Calculations on Ta₃NbFe₄Co₄Ga₄ (P4̄3m) with PBEsol yield an alloy formation enthalpy from the F4̄3m parent compounds NbFeCoGa and TaFeCoGa of -0.066 meV/atom. With PBEsol, we obtain for TaNb₃Fe₄Co₄Ga₄ (P4̄3m) an alloy formation enthalpy from the F4̄3m parent compounds NbFeCoGa and TaFeCoGa of -0.069 meV/atom.